1. monoclinic YScN2 (C2/m, #12), C at the N position (next to 3 Sc and 3 Y), 8.33% C-doped: DFT (PBE) calculated gap between the highest occupied and lowest unoccupied levels 0.000 eV
2. trigonal GaAl5P3As3 (P3m1, #156), neutral P antisite on the Ga site, calculated in a cell of 48 atoms: PBEsol+D3(BJ) calculated gap between the highest occupied and lowest unoccupied levels 0.000 eV
3. CdZnO2 (P3m1): PBE+D3(BJ) calculated gap between the highest occupied and lowest unoccupied levels 0.046 eV
4. hexagonal Ni3Zn2O8 (P63mc, #186), neutral Zn vacancy (6-fold site), calculated in a cell of 26 atoms: DFT (r2SCAN) calculated gap between the highest occupied and lowest unoccupied levels 0.000 eV
5. In3Al3P2Sb4 (P3m1), neutral In vacancy (next to 4 Sb), 36-atom cell: DFT (PBE) (remark: doubtful: the moment doesn't fit the electron count, so bands are partly filled on this k-mesh) calculated gap between the highest occupied and lowest unoccupied levels 0.000 eV
6. Pb3S2Se (P-3m1): DFT (LDA) calculated gap between the highest occupied and lowest unoccupied levels 0.116 eV
7. triclinic GaAl7N6P2 (P1, #1), neutral N vacancy (site 5 of 6), calculated in a cell of 32 atoms: vdW-DF-C09 calculated gap between the highest occupied and lowest unoccupied levels 0.000 eV
8. Li6GeMoO8 (P2), F substituting for O (next to 5 Li and 1 Mo), 12.5% F: HSE06@PBE calculated gap between the highest occupied and lowest unoccupied levels 2.207 eV, net spin magnetic moment per cell 1 μB, largest atomic spin magnetic moment 0.756 μB
9. cubic palladium ditelluride (Pa-3, #205), P at the Te position, on 1 of 16 sublattice sites: rev-vdW-DF2 calculated gap between the highest occupied and lowest unoccupied levels 0.000 eV
10. tetragonal LiBSiO4 (I-4, #82), Ni at the B position, on 1 of 5 sublattice sites: PBE0 calculated gap between the highest occupied and lowest unoccupied levels 4.387 eV, net spin magnetic moment per cell 3 μB, largest atomic spin magnetic moment 2.068 μB
11. trigonal MoWS3Se (P3m1, #156), neutral Mo vacancy (next to 3 S and 3 Se), calculated in a cell of 36 atoms: PBE+D3(BJ) calculated gap between the highest occupied and lowest unoccupied levels 0.000 eV
12. Ga4As3Sb (R3m): WC calculated gap between the highest occupied and lowest unoccupied levels 0.000 eV
13. monoclinic PdAsP (Cc, #9), Ag at the Pd position, 25% Ag-doped: DFT (LDA) calculated gap between the highest occupied and lowest unoccupied levels 0.000 eV
14. ZrTe5, neutral Te vacancy (next to 1 Te and 2 Zr) in a sheet, 36-atom cell: DFT (PBEsol) (remark: doubtful: the k-points may have missed a band edge, or a crossing of bands) calculated gap between the highest occupied and lowest unoccupied levels 0.138 eV
15. monoclinic Ge3Si11 (Cm, #8), neutral Ge vacancy (site 3 of 3), calculated in a cell of 56 atoms: RPBE calculated gap between the highest occupied and lowest unoccupied levels 0.000 eV
16. monoclinic SnSi7Ge8 (Pm, #6), neutral Ge vacancy (site 5 of 8), calculated in a cell of 32 atoms: GFN1-xTB (tight binding) calculated gap between the highest occupied and lowest unoccupied levels 0.000 eV
17. monoclinic Ga3AlAs3Sb (Pm, #6): DFT (PBEsol) calculated gap between the highest occupied and lowest unoccupied levels 0.017 eV
18. rhombohedral Ge3Si5 (R3m, #160), P at the Si position (site 2 of 5), on 1 of 20 sublattice sites: GFN1-xTB (tight binding) calculated gap between the highest occupied and lowest unoccupied levels 0.000 eV
19. monoclinic Sn3Ge2SiN8 (Pm, #6), S at the N position (site 1 of 8), 12.5% S-doped: rSCAN calculated gap between the highest occupied and lowest unoccupied levels 0.000 eV
20. trigonal Ga2NAs (P3m1, #156): hybrid DFT (HSE06) (remark: doubtful: the step to a band edge, which was taken from another method's bands, may not hold here) calculated gap between the highest occupied and lowest unoccupied levels 0.000 eV
21. trigonal SnGe (P3m1, #156), Mn at the Sn position, on 1 of 18 sublattice sites: DFT (r2SCAN) (remark: doubtful: the moment doesn't fit the electron count, so bands are partly filled on this k-mesh) calculated gap between the highest occupied and lowest unoccupied levels 0.000 eV
22. rhombohedral Sn2SbCl (R-3m, #166), Bi at the Sb position, on 1 of 7 sublattice sites: hybrid DFT (HSE06) calculated gap between the highest occupied and lowest unoccupied levels 0.000 eV
23. trigonal MgZn2O3 (P3m1, #156), Fe at the Zn position (site 4 of 4), 25% Fe-doped: DFT (PBEsol) (remark: doubtful: the moment doesn't fit the electron count, so bands are partly filled on this k-mesh) calculated gap between the highest occupied and lowest unoccupied levels 0.000 eV
24. rhombohedral Cd7S5Te2 (R3m, #160), neutral Cd vacancy (site 2 of 7), calculated in a cell of 42 atoms: DFT (LDA) calculated gap between the highest occupied and lowest unoccupied levels 0.000 eV
25. trigonal InGa2PAs2 (P3m1, #156), S at the As position (next to 1 Ga and 3 In), 12.5% S-doped: DFT (LDA) calculated gap between the highest occupied and lowest unoccupied levels 0.000 eV
26. triclinic Sb2SeTe2 (P1, #1): DFT (r2SCAN) calculated gap between the highest occupied and lowest unoccupied levels 0.190 eV
27. Ge2Si (F222), neutral Si-on-Ge antisite (next to 2 Ge and 2 Si), under -1% of biaxial strain in the (110) plane ({100} on the underlying cubic axes), 30-atom cell: GFN1-xTB (tight binding) calculated gap between the highest occupied and lowest unoccupied levels 0.000 eV
28. trigonal HfZr2Se6 (P-3m1, #164): PBE+D3(BJ) calculated gap between the highest occupied and lowest unoccupied levels 0.077 eV
29. trigonal Ge3Si (P3m1, #156), neutral Ge vacancy (site 4 of 9), calculated in a cell of 36 atoms: DFT (PBE) (remark: doubtful: the moment doesn't fit the electron count, so bands are partly filled on this k-mesh) calculated gap between the highest occupied and lowest unoccupied levels 0.000 eV
30. tetragonal zinc iron oxide (I41/amd, #141), neutral O vacancy, calculated in a cell of 28 atoms: optB88-vdW (remark: doubtful: the moment doesn't fit the electron count, so bands are partly filled on this k-mesh) calculated gap between the highest occupied and lowest unoccupied levels 0.000 eV
31. LiNbO3-type TiMnO3, neutral Ti vacancy, calculated in a cell of 40 atoms: DFT (PBEsol) calculated gap between the highest occupied and lowest unoccupied levels 0.000 eV
32. triclinic As15Te (P1, #1), intermediate defect pair: LAK calculated gap between the highest occupied and lowest unoccupied levels 0.000 eV